Q: What does DFT (r2SCAN) give for Au2Pt3Ni2 [I4/mmm]?
A: The formation energy is -0.1 eV/atom.

Q: What does DFT (r2SCAN) give for Fe2Au [I4/mmm]?
A: The formation energy is 0.0 eV/atom.

Q: What does r²SCAN+rVV10 give for Ba5B3O9Br [P6_3]?
A: The formation energy is -3.0 eV/atom.

Task: estimate the DFT (PBEsol) result for ZnCa2GeO5 [Pnma].
Answer: formation energy -2.2 eV/atom

Task: estimate the DFT (r2SCAN) result for GaZn4Ba4Li4K3F24 [R3m].
Answer: formation energy -3.2 eV/atom

Task: estimate the DFT (PBEsol) result for Al2PdOs3ZrHfBa [Pmmn].
Answer: formation energy -0.5 eV/atom

Q: What does r²SCAN+rVV10 give for Cs2NaSbBr6 [Fm-3m]?
A: The formation energy is -1.5 eV/atom.

Task: estimate the r²SCAN+rVV10 result for Zr15Cs4C12O6 [P-3].
Answer: formation energy -1.6 eV/atom

Task: estimate the vdW-DF3-opt2 result for WSeS [Pnnm].
Answer: formation energy -0.7 eV/atom

Q: What does LAK give for Al2Zn11Mg10Si21P44 [C2]?
A: The formation energy is -0.5 eV/atom.

Q: What does r²SCAN+rVV10 give for ScNa3Ge2Se6 [P-31c]?
A: The formation energy is -1.1 eV/atom.

Task: estimate the r²SCAN+rVV10 result for BeSr4Sb2Te2 [P4_2/mmc].
Answer: formation energy -1.4 eV/atom